## ZnPt3Sb2 (Cmcm, orthorhombic)
HSE06 results
calculated band gap: 0.0 eV